{"compound": "SiH2OH* dissociation to SiHOH* and H* on Mo/Si-terminated t-MoSi2(110)", "method": "rev-vdW-DF2", "stretched Si-H bond length in the TS geometry (bond breaking) [angstrom]": 3.29, "imaginary frequency of the transition state (magnitude, rigid slab) [1/cm]": 513, "q_ads(TS), net Bader charge [e]": -0.61, "ΔE_ZPE‡ for the forward reaction [eV]": -0.05}